amorphous InGaZnO4, O atom (neighbours Ga at 1.90 Å (which has 3 O), Ga at 1.94 Å (5 O), Ga at 1.97 Å (4 O); 1.97 Å from the defect) at an O vacancy (charge +1; the missing O was bonded to 2 Ga and 1 Zn; nearest metals Ga at 1.1 Å, Zn at 2.1 Å, Ga at 2.8 Å, Ga at 3.0 Å and Ga at 3.2 Å) by LAK on r²SCAN geometries (remark: a learned potential made the glass; this form is never the stable one in HSE06) => s-channel spin population in the atom's projector augmented-wave sphere 0.007 electrons, α minus β p-electron population in the atom's PAW sphere 0.071 electrons
non-crystalline Ga2O3, O atom (neighbours Ga at 1.85 Å (which has 3 O), Ga at 1.87 Å (5 O), Ga at 1.99 Å (6 O); 2.9 Å from the defect) at an O vacancy holding one H (charge 0; as H on metal; the missing O was bonded to 3 Ga; nearest metals Ga at 1.6 Å, Ga at 1.8 Å, Ga at 2.0 Å, Ga at 3.2 Å and Ga at 3.4 Å) by HSE06 on r²SCAN geometries (remark: a learned potential made the glass; this form is never the stable one in HSE06) => s-channel spin population in the atom's projector augmented-wave sphere 0.006 electrons, α minus β p-electron population in the atom's PAW sphere 0.059 electrons
amorphous indium zinc oxide with an atomic In:Zn ratio of 1:2, O atom (neighbours Zn at 1.94 Å (which has 4 O), Zn at 1.94 Å (4 O), Zn at 1.99 Å (4 O), In at 2.35 Å (6 O); 2.37 Å from the defect) with the most spin in its sphere at interstitial H (charge 0; as H on metal; nearest metals Zn at 1.8 Å, Zn at 2.0 Å, In at 2.2 Å, Zn at 3.1 Å and Zn at 3.1 Å) by LAK on r²SCAN geometries (remark: a learned potential made the glass; the structure isn't a minimum in HSE06; this form is never the stable one in HSE06) => s-channel spin population in the atom's projector augmented-wave sphere 0.005 electrons, α minus β p-electron population in the atom's PAW sphere 0.181 electrons
amorphous InGaZnO_x (In/Ga/Zn molar ratio 3/1/1), In atom (neighbours O at 2.07, 2.07, 2.08, 2.24 and 2.37 Å; nearest metal Zn at 3.10 Å; 3.65 Å from the defect) at an O vacancy (charge +1; the missing O was bonded to 2 In and 1 Zn; nearest metals In at 1.5 Å, In at 2.5 Å, Zn at 2.7 Å, Ga at 3.2 Å and In at 3.5 Å) by LAK on r²SCAN geometries (remark: a learned potential made the glass; this form is never the stable one in HSE06) => s-channel spin population in the atom's projector augmented-wave sphere 0.003 electrons, α minus β p-electron population in the atom's PAW sphere 0.002 electrons, local d spin magnetization in the PAW sphere 0.000 electrons
amorphous In-Zn oxide (In:Zn = 1:5), Zn atom (neighbours O at 2.01, 2.02, 2.04, 2.10 and 2.21 Å; nearest metal Zn at 2.89 Å; 2.58 Å from the defect) at interstitial H (charge 0; as H on metal; nearest metals Zn at 1.7 Å, Zn at 2.2 Å, Zn at 2.6 Å, In at 2.6 Å and Zn at 2.6 Å) by r²SCAN (remark: a learned potential made the glass; this form is never the stable one in HSE06) => s-channel spin population in the atom's projector augmented-wave sphere -0.002 electrons, α minus β p-electron population in the atom's PAW sphere -0.002 electrons, local d spin magnetization in the PAW sphere 0.000 electrons
amorphous InGaZnO_x (In/Ga/Zn molar ratio 5/1/6), In atom (neighbours O at 2.01, 2.08, 2.18, 2.23 and 2.24 Å; nearest metal Zn at 2.93 Å; 5.02 Å from the defect) at an O vacancy (charge +1; the missing O was bonded to 1 In, 1 Ga and 2 Zn; nearest metals Zn at 1.8 Å, Zn at 1.8 Å, In at 2.6 Å, Ga at 2.9 Å and Zn at 3.5 Å) by r²SCAN (remark: a learned potential made the glass; it may ionize in a larger cell; this form is never the stable one in HSE06) => s-channel spin population in the atom's projector augmented-wave sphere 0.003 electrons, α minus β p-electron population in the atom's PAW sphere 0.002 electrons, local d spin magnetization in the PAW sphere 0.001 electrons
amorphous InGaZnO_x (In/Ga/Zn molar ratio 1/2/1), Zn atom (neighbours O at 1.92, 1.94, 1.97 and 2.02 Å; nearest metal Zn at 2.93 Å; 4.67 Å from the defect) at an O vacancy (charge +1; the missing O was bonded to 3 Ga; nearest metals Ga at 1.7 Å, Ga at 2.7 Å, Ga at 3.2 Å, Zn at 3.3 Å and Zn at 3.4 Å) by r²SCAN (remark: a learned potential made the glass; this form is never the stable one in HSE06) => s-channel spin population in the atom's projector augmented-wave sphere 0.004 electrons, α minus β p-electron population in the atom's PAW sphere 0.003 electrons, local d spin magnetization in the PAW sphere 0.001 electrons
amorphous In-Ga-Zn oxide (In:Ga:Zn = 1:3:2), Ga atom (neighbours O at 1.82, 1.84 and 1.88 Å; nearest metal Ga at 2.85 Å; 1.9 Å from the defect) with the most spin in its sphere at an O vacancy (charge +1; the missing O was bonded to 3 Ga; nearest metals Ga at 1.7 Å, Ga at 1.9 Å, Ga at 2.2 Å, Ga at 3.4 Å and Ga at 3.5 Å) by HSE06 on r²SCAN geometries (remark: a learned potential made the glass; this form is never the stable one in HSE06) => s-channel spin population in the atom's projector augmented-wave sphere 0.078 electrons, α minus β p-electron population in the atom's PAW sphere 0.102 electrons, local d spin magnetization in the PAW sphere 0.010 electrons
amorphous gallium zinc oxide with an atomic Ga:Zn ratio of 1:5, Zn atom (neighbours O at 1.92, 1.96, 1.97 and 2.06 Å; nearest metal Zn at 2.77 Å; 4.67 Å from the defect) at an O vacancy (charge +1; the missing O was bonded to 4 Zn; nearest metals Zn at 1.8 Å, Zn at 2.0 Å, Zn at 2.2 Å, Zn at 2.7 Å and Zn at 3.6 Å) by r²SCAN (remark: a learned potential made the glass; this form is never the stable one in HSE06) => s-channel spin population in the atom's projector augmented-wave sphere 0.002 electrons, α minus β p-electron population in the atom's PAW sphere 0.002 electrons, local d spin magnetization in the PAW sphere 0.001 electrons
amorphous indium gallium oxide with an atomic In:Ga ratio of 1:5, O atom (neighbours Ga at 1.84 Å (which has 4 O), Ga at 1.92 Å (6 O), In at 2.14 Å (6 O); 2.31 Å from the defect) at interstitial H (charge 0; as H on metal; nearest metals Ga at 2.2 Å, In at 2.8 Å, Ga at 2.8 Å, Ga at 3.0 Å and Ga at 3.1 Å) by LAK on r²SCAN geometries (remark: a learned potential made the glass; the structure isn't a minimum in HSE06; this form is never the stable one in HSE06) => s-channel spin population in the atom's projector augmented-wave sphere 0.004 electrons, α minus β p-electron population in the atom's PAW sphere 0.053 electrons
amorphous In-Ga oxide (In:Ga = 3:1), In atom (neighbours O at 2.06, 2.11, 2.18, 2.26, 2.31 and 2.57 Å; nearest metal In at 3.08 Å; 4.98 Å from the defect) at an O vacancy (charge +1; the missing O was bonded to 1 In and 2 Ga; nearest metals Ga at 1.7 Å, Ga at 2.2 Å, In at 2.2 Å, In at 3.2 Å and Ga at 3.2 Å) by r²SCAN (remark: a learned potential made the glass; this form is never the stable one in HSE06) => s-channel spin population in the atom's projector augmented-wave sphere 0.004 electrons, α minus β p-electron population in the atom's PAW sphere 0.002 electrons, local d spin magnetization in the PAW sphere 0.000 electrons
amorphous InGaZnO_x (In/Ga/Zn molar ratio 1/1/4), Ga atom (neighbours O at 1.87, 1.89, 1.91 and 1.94 Å; nearest metal Zn at 3.16 Å; 1.93 Å from the defect) at an O vacancy (charge +1; the missing O was bonded to 2 Ga and 2 Zn; nearest metals Ga at 1.8 Å, Ga at 1.9 Å, Zn at 2.5 Å, Zn at 2.7 Å and Zn at 3.3 Å) by HSE06 on r²SCAN geometries (remark: a learned potential made the glass; it may ionize in a larger cell; this form is never the stable one in HSE06) => s-channel spin population in the atom's projector augmented-wave sphere 0.009 electrons, α minus β p-electron population in the atom's PAW sphere 0.008 electrons, local d spin magnetization in the PAW sphere 0.004 electrons